First-principles data

ScGe$_2$SbTe$_5$ [P3m1], neutral tellurium vacancy (V$_{Te}$) (next to 6 Ge), 36-atom supercell by HSE06 → calculated widest gap near the Fermi level 0.502 eV, calculated gap between filled and empty levels 0.502 eV
Mg$_3$Zn$_2$O$_5$(010) surface [Immm], film thickness 6.4 Å by r²SCAN → calculated smallest direct gap 3.018 eV
BP, sheet by PBEsol → mean in-plane Young's modulus of the sheet 136.1 N/m
Li$_2$CdGeO$_4$ [C222$_1$] by revTPSS (remark: doubtful: it includes the strain energy of another functional's geometry) → formation energy -1.70 eV/atom
PtAsCu$_6$ [Fm$\bar{3}$m] by PBE → lattice constant a 7.487 Å
Pt2CuAl [P4/mmm], neutral Pt vacancy, 32-atom cell by r²SCAN → density of states within about 0.4 eV of the Fermi level 0.234 states/eV per atom
InBP$_2$(11$\bar{2}$0) surface [P3m1], film thickness 5.5 Å by PBE → work function 4.92 eV
MnFeTe$_2$(10$\bar{1}$0) surface [P$\bar{3}$m1], film thickness 10.6 Å by LDA → work function 4.84 eV
MgAu$_2$TiGe$_2$ [R3m] by PBEsol → bulk modulus 108 GPa
Ga$_2$LuAlO$_6$ [R3] by MACE-MPA-0 (machine-learned potential) → bulk modulus 184 GPa
Zn3GeO4 [R3m], neutral Zn vacancy (site 3 of 3), 32-atom cell by rev-vdW-DF2 (remark: doubtful: the cells may differ in a second way, such as a distortion that only some of them made, so their differences needn't come from the stated change) → largest shift of a host atom 1.741 Å
Fe2CoNi [P4/mmm], (110) surface, 6.8 Å film by MACE-MPA-0 (machine-learned potential) → surface energy 2.41 J/m2